Calculated properties

CaMg2Rh2 [P4/mbm] | r2SCAN meta-GGA | imaginary part of the interband dielectric function at 0.5 eV 52 | imaginary part of the interband dielectric function at 0.75 eV 48 | imaginary part of the interband dielectric function at 1 eV 39 | imaginary part of the interband dielectric function at 1.25 eV 26 | imaginary part of the interband dielectric function at 1.5 eV 17 | imaginary part of the interband dielectric function at 2 eV 12
Mg$_5$InSn$_2$ [Immm] | r2SCAN meta-GGA | imaginary part of the interband dielectric function at 3 eV 12 | imaginary part of the interband dielectric function at 5 eV 2.0
SrLa$_3$Pd$_8$ [R3m] | r2SCAN meta-GGA | imaginary part of the interband dielectric function at 3 eV 18 | imaginary part of the interband dielectric function at 5 eV 8.2
BaPd2Zn2 [Fddd] | r2SCAN meta-GGA | imaginary part of the interband dielectric function at 0.5 eV 58 | imaginary part of the interband dielectric function at 0.75 eV 31 | imaginary part of the interband dielectric function at 1 eV 21 | imaginary part of the interband dielectric function at 1.25 eV 19 | imaginary part of the interband dielectric function at 1.5 eV 17 | imaginary part of the interband dielectric function at 2 eV 14
HfAl$_2$ [I4$_1$/amd] | r2SCAN meta-GGA | imaginary part of the interband dielectric function at 3 eV 17 | imaginary part of the interband dielectric function at 5 eV 10
Hf$_2$TiIrAu$_2$Al$_3$ [Amm2] | r2SCAN meta-GGA | imaginary part of the interband dielectric function at 3 eV 12 | imaginary part of the interband dielectric function at 5 eV 8.9
ScTe [P$\bar{6}$m2] | r²SCAN+rVV10 | imaginary part of the interband dielectric function at 3 eV 9.1 | imaginary part of the interband dielectric function at 5 eV 11
Pd7AuGe2 [I4/mmm] | r2SCAN meta-GGA | imaginary part of the interband dielectric function at 3 eV 12 | imaginary part of the interband dielectric function at 5 eV 5.1
Y$_2$Te$_5$ [Cmcm] | r²SCAN+rVV10 | imaginary part of the interband dielectric function at 3 eV 9.0 | imaginary part of the interband dielectric function at 5 eV 10
MgHfNb2N4 [P2/m] | r2SCAN meta-GGA | imaginary part of the interband dielectric function at 3 eV 8.5 | imaginary part of the interband dielectric function at 5 eV 4.1
quasi-skutterudite Sr$_3$Rh$_4$Sn$_{13}$ [Pm$\bar{3}$n] | r2SCAN meta-GGA | imaginary part of the interband dielectric function at 0.5 eV 77 | imaginary part of the interband dielectric function at 0.75 eV 45 | imaginary part of the interband dielectric function at 1 eV 39 | imaginary part of the interband dielectric function at 1.25 eV 31 | imaginary part of the interband dielectric function at 1.5 eV 29 | imaginary part of the interband dielectric function at 2 eV 25
Hf$_4$C$_2$BiP [P$\bar{6}$m2] | r2SCAN meta-GGA | imaginary part of the interband dielectric function at 3 eV 9.0 | imaginary part of the interband dielectric function at 5 eV 11